Computed values

R3m BaTiO3(11-20) on P63/mmc MgMoN2(10-12) by r²SCAN+rVV10 with HSE06 band edges -> valence band lineup (BaTiO3 measured from MgMoN2) -3.32 eV, conduction band lineup (BaTiO3 measured from MgMoN2) -0.932 eV
InxGa1−xP (x = 0.5)/In0.6875Al0.125Ga0.1875P heterojunction (substrate: GaAs(001)) by HSE06 + spin-orbit coupling -> conduction band lineup (In0.6875Al0.125Ga0.1875P measured from In0.5Ga0.5P) -0.0711 eV, valence band lineup (In0.5Ga0.5P measured from In0.6875Al0.125Ga0.1875P) -0.00293 eV, computed Eg(In0.5Ga0.5P) 1.94 eV, computed Eg(In0.6875Al0.125Ga0.1875P) 1.87 eV
As2Te3(201) (C2/m) deposited on BP(110) (F-43m) by r²SCAN+rVV10 with HSE06 band edges -> valence band lineup (As2Te3 measured from BP) 0.305 eV, conduction band lineup (As2Te3 measured from BP) -0.980 eV
PbTiO3(110) (Pm-3m)/AlF3(10-14) (R-3c) stack by r²SCAN+rVV10 -> ideal work of separation (W_sep) 1.67 J/m², shortest nearest-neighbor distance across the interface 1.75 Å, dipole-induced potential shift at the interface -3.84 eV
Nd2O2Te(101) (I4/mmm) deposited on Dy2O2Te(101) (I4/mmm), fit 2 by r²SCAN+rVV10 with HSE06 band edges (remark: 4f levels left out) -> valence band lineup (Nd2O2Te measured from Dy2O2Te) -0.0662 eV, conduction band lineup (Nd2O2Te measured from Dy2O2Te) 0.439 eV
BaCaGeS4 (P21/m) by HSE06 with spin-orbit coupling where it matters, over all directions -> average electron effective mass 0.80 mₑ
Fddd TiSi2(111) on Fm-3m LaTe(100) by r²SCAN+rVV10 -> ideal work of separation (W_sep) 1.46 J/m², shortest nearest-neighbor distance across the interface 2.95 Å, work function of TiSi2 minus that of LaTe 1.74 eV
TiN(100) (Fm-3m)/Cr2AlC(10-10) (P6_3/mmc) stack by r²SCAN+rVV10 -> ideal work of separation (W_sep) 1.26 J/m², shortest nearest-neighbor distance across the interface 1.94 Å, work function of TiN minus that of Cr2AlC -1.63 eV
Pm-3m ScPt(110) on Pcca BiGaO3(001) by r²SCAN+rVV10 -> shortest nearest-neighbor distance across the interface 1.99 Å, dipole-induced potential shift at the interface -0.853 eV
PtO2 on MoTe2 by HSE06 with r²SCAN's spin-orbit shift -> computed Eg(MoTe2) 1.37 eV, computed Eg(PtO2) 3.43 eV
R-3m KPrS2(10-14) on F-43m ZnTe(110), fit 2 by r²SCAN+rVV10 -> ideal work of separation (W_sep) 0.412 J/m², shortest nearest-neighbor distance across the interface 2.38 Å, dipole-induced potential shift at the interface -1.21 eV
YAg(110) (Pm-3m)/AlAs(110) (F-43m) stack by r²SCAN+rVV10 -> shortest nearest-neighbor distance across the interface 2.70 Å, dipole-induced potential shift at the interface -0.949 eV